Calculated properties

formula & space group & system & functional & remark & result \\
\hline
orthorhombic V-Mo compound VMo3 & Immm, No. 71 & - & DFT (PBEsol) & - & D(E) averaged from about 0.2 eV below to about 0.2 eV above EF 0.503 states/eV per atom; avg. Fermi velocity vF 6.697 10⁵ m/s; shear modulus (VRH average) 114.2 GPa; E_Hill 299.3 GPa; orientationally averaged unscreened plasma frequency 7.401 eV; direction-averaged ρλ 7.430 10⁻¹⁶ Ω m² \\
tetragonal CuMn2InS4 (copper manganese indium sulfide) & I-42m, No. 121 & in the unit cell of CuMn2InSe4 & PBEsol+DMFT & - & max. long-lived d moment (PM state) 4.837 μ_B; max. d-shell μ_inst 4.854 μ_B \\
monoclinic InAl3P2Sb2 & Cm, No. 8 & +1% equibiaxial strain in (001) & hybrid DFT (HSE06) & - & min. optical phonon freq. at Γ (imag. as negative) 58.02 cm^-1 \\
tetragonal Zr2AgSi (zirconium silver silicide) & P4/mmm, No. 123 & - & DFT-LDA & - & mean atomic volume 17.5 Å^3/atom \\
monoclinic NiPtAg2O4 (nickel platinum silver oxide) & P2/m, No. 10 & uniaxially strained by +3% along [010] & DFT (r2SCAN) & without LO-TO splitting & highest phonon wavenumber at q = 0 (without LO–TO splitting) 678 cm^-1 \\
tetragonal In4AlAs5 (indium aluminum arsenide) & I-4m2, No. 119 & in the unit cell of In4AlP5 & DFT (PBEsol) & doubtful & ε(0) 14.3 \\
HfZr3Ti2N6 & P-3m1 & - & DFT (PBEsol) & - & min. optical phonon freq. at Γ (imag. as negative) 90.63 cm^-1; phonon-induced electrical resistivity parallel to the basal plane at 300 K 17.55 micro-ohm cm; ρph(300 K) along c 16.31 micro-ohm cm; total EPC strength λ 0.695; electronic mean free path ℓ at 300 K 4.835 nm \\
InAl3PAs3 & Pmm2 & - & r²SCAN+D3(BJ)-ATM & without LO-TO splitting & highest phonon wavenumber at q = 0 (without LO–TO splitting) 425 cm^-1 \\
orthorhombic Hf-Ru-In-Ga compound Hf3Ru6In2Ga & Immm, No. 71 & - & DFT (r2SCAN) & - & D(E) averaged from about 0.4 eV below to about 0.4 eV above EF 0.880 states/eV per atom; maximum zone-centre phonon frequency ω_max of the modelled cell 215.1 cm^-1; HfRu2In–HfRu2Ga mixing energy (Fm-3m endmembers as reference) 7.330 meV atom⁻¹ \\
cubic Sr-In compound SrIn5 & F-43m, No. 216 & - & DFT-LDA & - & mean atomic volume 26.5 Å^3/atom \\
orthorhombic RhGe2 (rhodium germanide) & Pnnm, No. 58 & - & DFT (PBEsol) & - & D(E) averaged from about 0.2 eV below to about 0.2 eV above EF 0.363 states/eV per atom; shear modulus (VRH average) 59.39 GPa; E_Hill 155.9 GPa; orientationally averaged unscreened plasma frequency 5.122 eV; direction-averaged ρλ 13.07 10⁻¹⁶ Ω m²; Poisson's ratio (Hill) 0.313 \\
trigonal RbLiSnCl6 (rubidium lithium tin chloride) & P312, No. 149 & under an applied pressure of 4 GPa & r²SCAN+D3(BJ) & - & mean atomic volume 24.6 Å^3/atom \\